First-principles data

PBEsol run on S2Se4Sn2Zr, P_Se (site 4 of 4) in a sheet, 1 of 12 replaced finished: calculated widest band gap in the vicinity of the Fermi level = 0.277 eV, calculated occupied-unoccupied gap = 0.000 eV
vdW-DF-C09 run on triclinic Ag4As4K5Na2Sr [P1, No. 1], dopants on nearby sites finished: calculated widest band gap in the vicinity of the Fermi level = 0.817 eV, calculated occupied-unoccupied gap = 0.000 eV